{"formula": "O₈P₂RbW", "sg": "P2₁/c", "xc": "r2SCAN+U", "effective electron mass at 16° to the a direction [m₀]": 6.5, "conduction-band effective mass along b [m₀]": 18, "electron effective mass along a direction 16° from the reciprocal axis c* [m₀]": 23}
{"formula": "MnZrSe3", "sg": "P21/m", "xc": "r2SCAN+rVV10", "conduction-band effective mass along b [m₀]": 0.24, "electron mass 6° off the [101] direction [m₀]": 1.8, "effective electron mass at 21° to the a direction [m₀]": 3.9}
{"formula": "F₄PdRb", "sg": "C2/c", "xc": "r²SCAN", "conduction-band effective mass along b [m₀]": 1.8, "effective mass of electrons along the crystallographic c axis [m₀]": 1.9, "conduction-band effective mass along the bc-plane normal [m₀]": 5.4}
{"formula": "BeIn₂Se₄", "sg": "I4̄", "xc": "r2SCAN+rVV10", "me* (∥ ab) [m₀]": 0.18, "effective mass of electrons along the crystallographic c axis [m₀]": 0.26}
{"formula": "C₁₀H₁₀N₄", "sg": "P1̄", "xc": "r2SCAN+rVV10", "electron m* at 3° relative to the c axis [m₀]": 1.3, "effective mass of electrons at an angle of 10° to the crystallographic b axis [m₀]": 13, "electron eff. mass (8° off the (100) normal) [m₀]": 17}
{"formula": "AlO₈TaW₂", "sg": "P2/c", "xc": "r2SCAN+U", "conduction-band effective mass along b [m₀]": 0.76, "electron eff. mass (9° off the (100) normal) [m₀]": 2.9, "electron m* at 9° relative to the c axis [m₀]": 9.8}
{"formula": "Cl₆CrGd", "sg": "C2", "xc": "r2SCAN+U+rVV10", "electron mass 6° off the [101] direction [m₀]": 1.9, "conduction-band effective mass along b [m₀]": 7.2, "electron mass 4° off the [101̄] direction [m₀]": 36}
{"formula": "BiMgO₃", "sg": "R3", "xc": "r²SCAN", "me* (∥ ab) [m₀]": 1.9, "effective mass of electrons along the crystallographic c axis [m₀]": 1.0}
{"formula": "B₅BaNaO₉", "sg": "P2₁/c", "xc": "r²SCAN", "effective mass of electrons along the crystallographic c axis [m₀]": 0.62, "conduction-band effective mass along b [m₀]": 0.65, "conduction-band effective mass along the bc-plane normal [m₀]": 1.1}
{"formula": "thoreaulite (O₆SnTa₂)", "xc": "r²SCAN", "electron effective mass along a direction 6° from the reciprocal axis c* [m₀]": 1.4, "conduction-band effective mass along b [m₀]": 2.3, "effective electron mass at 6° to the a direction [m₀]": 6.3}
{"formula": "Sr2Sb2S5", "sg": "Ima2", "xc": "r2SCAN+rVV10", "conduction-band effective mass along b [m₀]": 0.15, "effective mass of electrons along the crystallographic c axis [m₀]": 0.19, "electron mass parallel to the a-axis [m₀]": 2.8}
{"formula": "CaCl₈Sn₃", "sg": "R3̄m", "xc": "r2SCAN+rVV10", "me* (∥ ab) [m₀]": 0.59, "effective mass of electrons along the crystallographic c axis [m₀]": 5.1}